Simulation summary

At the rVV10 level, C10H6Br2N2O4 (P-1) shows a formation energy of -0.3 eV per atom. According to PBEsol, Ni9AuSb2 (P4/mmm) has a formation energy of -0.1 eV per atom. According to PBEsol, Au4 Ni3 (I4/mmm) (spin-polarized, FM) has a formation energy of 0.1 eV per atom. According to vdW-DF-cx, Pt4Cd3Al (I4/mmm) has a formation energy of -0.5 eV per atom. According to r²SCAN+D3(BJ), Ag1 Cl3 Co1 (Cmc21) has a formation energy of -0.8 eV per atom. At the PET-OMAD-S (machine-learned potential) level, Hf1 Mo3 N4 (C2/m) shows a formation energy of -0.9 eV per atom. According to MS2, B4 Ga1 Mg1 (Immm) (remark: doubtful: it includes the strain energy of another functional's geometry) has a formation energy of 0.0 eV per atom. According to LDA, Be1 Cd1 Hg1 S3 (P3m1) has a formation energy of -0.6 eV per atom. At the PBEsol level, TaNbAsP (Cm) shows a formation energy of -0.9 eV per atom. At the PET-OMAD-S (machine-learned potential) level, Hf1 Pt3 Se5 Te3 (P3m1) (remark: doubtful: it includes the strain energy of another functional's geometry) shows a formation energy of -0.5 eV per atom. At the PET-OMat-S (machine-learned potential) level, TaMnIrNi (Pmmm) shows a formation energy of -0.4 eV per atom. At the MACE-MPA-0 (machine-learned potential) level, Co1 Cu1 Ir4 Ru2 (C222) shows a formation energy of 0.1 eV per atom. According to PET-OMat-S+D3(BJ) (machine-learned potential), Br2 C1 Se4 (Pna21) has a formation energy of 0.1 eV per atom. According to SevenNet-0 (machine-learned potential), Au1 C2 Fe4 Ge1 (P-6m2) has a formation energy of 0.0 eV per atom. According to PBEsol, Fe3 Mn2 Ni3 Pt4 (P2/m) (remark: not the ground state) has a formation energy of -0.1 eV per atom. According to HSE06, Bi2 Cd1 Li2 Mg1 (P-4m2) has a formation energy of -0.4 eV per atom. According to PBEsol, B3 Fe2 (Cmcm) has a formation energy of -0.3 eV per atom. According to PBEsol, FrKLiAuTe2 (P3m1) has a formation energy of -0.8 eV per atom. At the SCAN+rVV10 level, Ge7SiC4 (P3m1) shows a formation energy of 0.6 eV per atom. According to PET-OMat-S (machine-learned potential), Ge2 Ir1 U1 (Immm) has a formation energy of -0.5 eV per atom. At the r2SCAN level, LaVO3 (C2/m) shows a formation energy of -3.3 eV per atom. At the SevenNet-0 (machine-learned potential) level, In4C3 (R-3m) shows a formation energy of 0.9 eV per atom. According to PBEsol, Sc4GaN5 (I4/m) has a formation energy of -1.7 eV per atom. At the r2SCAN level, Zr3Co2NiSi3 (P3m1) shows a formation energy of -0.4 eV per atom.